Compound  Symmetry  Case  Functional  Result
CoPd4In3  P2/m  +0.8% biaxial strain in the (001) plane  DFT-PBEsol  distance from cobalt to the furthest atom in its first coordination sphere 2.894 Å; out-of-plane strain normal to (001) -1.129 %
Mn2FeCo  Amm2  +0.5% (001) biaxial strain  DFT-r2SCAN  distance from cobalt to the furthest atom in its first coordination sphere 2.501 Å; out-of-plane strain normal to (001) -0.373 %
VIrRhCo  Pmmm  external pressure of 4 GPa  DFT-r2SCAN  distance from cobalt to the furthest atom in its first coordination sphere 2.639 Å; relative volume change -1.304 %
CoPd  Pmma  -  DFT-PBEsol  distance from cobalt to the furthest atom in its first coordination sphere 2.697 Å
Nd2Co2Al  Immm  external pressure of 10 GPa  DFT-PBEsol  distance from cobalt to the furthest atom in its first coordination sphere 2.843 Å; relative volume change -9.699 %
MnCo4Pt  P2/m  +1.5% strain applied along the [100] axis  DFT-PBEsol  distance from cobalt to the furthest atom in its first coordination sphere 2.621 Å; mean ε_trans -0.390 %
CuCoP2O7  C2  external pressure of 8 GPa  DFT-PBEsol  distance from cobalt to the furthest atom in its first coordination sphere 2.030 Å; relative volume change -5.183 %
Co2Pd3Fe  Pmm2  -  DFT-PBEsol  distance from cobalt to the furthest atom in its first coordination sphere 2.904 Å
NiCo3Si8  Cmmm  -2.4% (001) biaxial strain  DFT-r2SCAN  distance from cobalt to the furthest atom in its first coordination sphere 2.296 Å; out-of-plane strain normal to (001) 1.946 %
PdCo3SiGe3  Cm  -1.6% (100) biaxial strain  DFT-r2SCAN  distance from cobalt to the furthest atom in its first coordination sphere 2.821 Å; out-of-plane strain normal to (100) 1.929 %
CoIrPt4Al8  C2/m  -2.4% biaxial strain in the (010) plane  DFT-r2SCAN  distance from cobalt to the furthest atom in its first coordination sphere 2.937 Å; out-of-plane strain normal to (010) 1.790 %
CoFeBi2O8  Cmmm  external pressure of 1.5 GPa  DFT-r2SCAN  distance from cobalt to the furthest atom in its first coordination sphere 2.075 Å; relative volume change -0.803 %